r2SCAN ΔSCF run on amorphous In-Ga-Zn oxide (In:Ga:Zn = 4:1:1), In atom (with a share of the trapped electrons; neighbours O at 2.25, 2.25, 2.30 and 2.39 Å; nearest metal In at 3.01 Å; 3.86 Å from the defect) at interstitial H (charge -1; as a hydroxyl; nearest metals Ga at 2.5 Å, Zn at 2.7 Å, In at 2.7 Å, Zn at 3.1 Å and In at 3.2 Å) (remark: not checked against measurements; a learned potential made the glass; it may ionize in a larger cell; metals trap two of the electrons, and in HSE06 such forms are almost never as stable as charge +1; without the cell's charged background, about 0.2 eV higher per unit of positive charge) finished: core-level In 3d binding-energy shift (relative to its element's mean in the defect-free film) = -0.37 eV
r2SCAN ΔSCF on HSE06 geometries run on amorphous HfO2 on amorphous InGaZnO4, In atom (bonded to 6 O at 2.11 to 2.33 Å; 4.5 Å into the amorphous InGaZnO4 from the interface) in a stack (remark: atoms' shifts narrowly missed their lab check; one small model of the interface) finished: core-level In 3d binding-energy shift (relative to the mean line inside the amorphous InGaZnO4) = -0.12 eV
r2SCAN ΔSCF on HSE06 geometries run on non-crystalline Al2O3 layer over a non-crystalline InGaZnO4 underlayer, In atom (bonded to 6 O at 2.06 to 2.33 Å; 3.5 Å from the defect's centre; 4.3 Å into the amorphous InGaZnO4 from the interface) at a Ga vacancy with added 2 H (charge +1; 2.0 Å into the amorphous InGaZnO4 from the interface) in a stack (remark: atoms' shifts narrowly missed their lab check; one small model of the interface; includes a wider rearrangement of the stack; a lower structure may be missing) finished: core-level In 3d binding-energy shift (relative to the same atom without the defect) = -0.26 eV
LAK ΔSCF on r2SCAN geometries run on amorphous InGaZnO4 (cooled at 3 K/ps), In atom (neighbours O at 2.09, 2.14, 2.19, 2.22, 2.36 and 2.52 Å; nearest metal Ga at 3.25 Å), defect-free, quenched sample 4 (remark: not checked against measurements; a learned potential made the glass) finished: core-level In 3d binding-energy shift (relative to its element's mean in the defect-free film) = 0.14 eV